DFT results

Compound & System & Theory & ⟨d(C–In)⟩ (defect C, 4 neighbors, 64-site cell, 1 k-point) [Å] \\
\hline
In1 P1 & point defect $\mathrm{C_{P}}$, q = -1, point group T$_d$ & HSE06 at r2SCAN's lattice & 2.229 \\